{"compound": "Mn2Ni5Si", "space_group": "Pbam", "method": "r2SCAN", "lowest formation energy of an AB + BA antisite defect pair [eV]": 0.62}
{"compound": "Cu2BeGeTe4", "space_group": "I-42m", "system": "elements: metals", "method": "r2SCAN", "lowest formation energy of an AB + BA antisite defect pair [eV]": -0.01}
{"compound": "AgCuCdSiS4", "space_group": "I-4", "method": "r2SCAN", "lowest formation energy of an AB + BA antisite defect pair [eV]": 0.16}
{"compound": "V9Fe3Ga4", "space_group": "Pm, monoclinic", "method": "r2SCAN", "lowest formation energy of an AB + BA antisite defect pair [eV]": -0.23}